Simulation summary

r²SCAN+D3(BJ) predicts that the neutral Bi vacancy (5-fold site) in a sheet of Bi2Te3 (dibismuth tritelluride) (30-atom simulation cell) has a valence band maximum below the vacuum level of 4.75 eV.
LDA+U gives the (001) surface of NiTi2O5 (Cmcm) (14.8 Å film) a valence band maximum below the vacuum level of 5.67 eV.
rev-vdW-DF2 predicts that the (100) surface of Cs2CaI4 (I4/mmm) (15.1 Å film) has a valence band maximum below the vacuum level of 5.51 eV.
DFT-r2SCAN gives the (001) surface plane of LaVO4 (lanthanum orthovanadate) (I4_1/a) (film 8.9 angstroms in thickness) a valence band maximum below the vacuum level of 7.06 eV.
DFT-HSE06 gives the (010) surface plane of ZnTiO3 (zinc metatitanate) (Cmc2_1) (film 6.8 angstroms in thickness) a valence band maximum below the vacuum level of 7.23 eV.
DFT-PBEsol gives the (11-20) surface plane of CsMnInCl6 (P312) (film 6.5 angstroms in thickness) a valence band maximum below the vacuum level of 5.99 eV.
DFT (LDA) gives the (11-20) surface plane of CsGaBiH (P3m1) (film 6.8 angstroms in thickness) a valence band maximum below the vacuum level of 3.86 eV.
vdW-DF gives a 2D form of Re2STe3 (P-1) (2-layer stack) a valence band maximum below the vacuum level of 4.80 eV.
DFT-PBEsol gives the (100) surface plane of RbAg2Cl3 (Immm) (film 8.5 angstroms in thickness) a valence band maximum below the vacuum level of 5.26 eV.
rev-vdW-DF2 predicts that the (010) surface of SnGe4Te5 (Cm) (6.3 Å film) has a valence band maximum below the vacuum level of 4.68 eV.
HISS+SOC gives a 2D form of Sn4GeS5Se5 (Cm) (1 layer thick) (remark: doubtful) a valence band maximum below the vacuum level of 6.98 eV.
HSE12s+SOC gives the (100) surface plane of TaWO4 (Pmn2_1) (film 5.5 angstroms in thickness) a valence band maximum below the vacuum level of 4.49 eV.
DFT-r2SCAN predicts that a 2D form of ZnMoF6 (C2/m) (2-layer stack) has a valence band maximum below the vacuum level of 6.60 eV.
HSE03 gives the (100) surface of MgCd4O5 (I-4) (7.8 Å film) a valence band maximum below the vacuum level of 6.05 eV.
r²SCAN+rVV10 gives the (010) surface plane of PtGeTe (Pca2_1) (film 18.9 angstroms in thickness) a valence band maximum below the vacuum level of 5.11 eV.
HISS gives the (100) surface plane of Al3B2As5 (Imm2) (film 3.7 angstroms in thickness) a valence band maximum below the vacuum level of 6.24 eV.
LAK gives the (100) surface plane of CaPb4S5 (Immm) (film 8.3 angstroms in thickness) a valence band maximum below the vacuum level of 4.66 eV.
MS0 gives the (010) surface plane of Ga3AlN2As2 (Cm) (film 8.9 angstroms in thickness) a valence band maximum below the vacuum level of 4.74 eV.
DFT-PBEsol predicts that the (010) surface of BeHgZnTe3 (Imm2) (6.4 Å film) has a valence band maximum below the vacuum level of 4.93 eV.
DFT-r2SCAN gives the (010) surface plane of Ag2HgSnS3Te (Cm) (film 8.2 angstroms in thickness) a valence band maximum below the vacuum level of 6.12 eV.
HSE06+D3 gives a sheet of In3Ga3S2Te4 (Cm) (2 layers) a valence band maximum below the vacuum level of 5.71 eV.
HSE06@PBE predicts that the (100) surface plane of GaAlN2 (Pca2_1) (film 5.4 angstroms in thickness) has a valence band maximum below the vacuum level of 6.49 eV.
DFT-HSE06 predicts that the (100) surface plane of LaVNiP2 (I-4m2) (film 3.8 angstroms in thickness) has a valence band maximum below the vacuum level of 4.12 eV.
DFT (LDA) gives a 2D form of SnSSe (P6_3mc) (1 layer thick) (remark: doubtful) a valence band maximum below the vacuum level of 6.55 eV.
DFT-r2SCAN predicts that the (11-20) surface plane of MgIn2As2 (P6_3/mmc) (film 8.1 angstroms in thickness) has a valence band maximum below the vacuum level of 4.36 eV.
HISS+SOC predicts that the (100) surface plane of Cs2HfCl4Br2 (C2/m) (film 6.4 angstroms in thickness) has a valence band maximum below the vacuum level of 7.22 eV.
DFT-r2SCAN gives a slab model of the (001) surface of AuBiO2 (ca. 12 Å thick, in the ordered crystal's own setting, outermost Bi sites occupied by Y) a valence band maximum below the vacuum level of 4.51 eV.
DFT (LDA) predicts that the (010) surface plane of MgZnS2 (Pnma) (film 3.7 angstroms in thickness) (remark: doubtful: the cells may differ in a second way, such as a distortion that only some of them made, so their differences needn't come from the stated change) has a valence band maximum below the vacuum level of 6.67 eV.
DFT-HSE06 predicts that the (100) surface plane of MgPb4S4Se (Imm2) (film 4.1 angstroms in thickness) has a valence band maximum below the vacuum level of 5.19 eV.
r²SCAN+rVV10 gives a 2D form of WTe2 (tungsten(IV) telluride) (P-6m2) (2-layer stack) a valence band maximum below the vacuum level of 4.89 eV.
EV93 predicts that the (010) surface plane of SrY2Te4 (Cmcm) (film 14.2 angstroms in thickness) has a valence band maximum below the vacuum level of 4.82 eV.
HSE12s predicts that the (010) surface of Zr2CoS4 (Cm) (3.6 Å film) (remark: doubtful: this k-mesh is coarse for a metal) has a valence band maximum below the vacuum level of 5.23 eV.